DFT results

| crystal | symmetry | functional | remark | bulk over shear modulus | longitudinal sound speed [km/s] | transverse sound speed [km/s] | mean sound speed [km/s] | Debye temperature [K] | minimum lattice thermal conductivity [W/(m K)] |
|---|---|---|---|---|---|---|---|---|---|
| artroeite (PbAl(OH)₂F₃) | - | r2SCAN+rVV10 | - | 2.57 | 4.03 | 2.04 | 2.29 | 308 | 0.93 |
| Y₂AlS | Cmcm | r²SCAN | metallic, and in good metals electrons carry most of the heat | 2.21 | 5.26 | 2.79 | 3.12 | 326 | 0.74 |
| Ba₃V₂Se₃S₄ | P6₃ | r2SCAN+rVV10 | - | 2.25 | 3.58 | 1.89 | 2.11 | 209 | 0.45 |
| Y₃GaS₂ | Immm | r²SCAN | metallic, and in good metals electrons carry most of the heat | 1.52 | 5.57 | 3.30 | 3.66 | 384 | 0.84 |
| ZnCoTeO6 | P-31c | r2SCAN+U | - | 2.40 | 6.27 | 3.25 | 3.63 | 494 | 1.5 |
| La₃Ga₂ | C2/c | r²SCAN | metallic, and in good metals electrons carry most of the heat | 2.23 | 3.46 | 1.83 | 2.05 | 200 | 0.43 |
| YSc₃O | P2₁/c | r²SCAN | metallic, and in good metals electrons carry most of the heat | 1.57 | 5.71 | 3.35 | 3.71 | 403 | 0.92 |
| Sn₃AsP₂ | I4/mmm | r²SCAN | metallic, and in good metals electrons carry most of the heat | 1.67 | 4.78 | 2.76 | 3.06 | 324 | 0.73 |
| Sr₂Zn₇Al | P4̄m2 | r²SCAN | metallic, and in good metals electrons carry most of the heat | 2.06 | 4.15 | 2.25 | 2.51 | 275 | 0.65 |
| Mg3Zr3N | Fd-3m | r²SCAN | metallic, and in good metals electrons carry most of the heat | 1.75 | 6.09 | 3.47 | 3.85 | 433 | 1.0 |
| SrIr₂Ga₂ | Fddd | r²SCAN | metallic, and in good metals electrons carry most of the heat | 2.58 | 3.90 | 1.97 | 2.21 | 240 | 0.58 |
| ZrFeGe2 | P4/nmm | r²SCAN | metallic, and in good metals electrons carry most of the heat | 1.59 | 5.65 | 3.31 | 3.67 | 427 | 1.0 |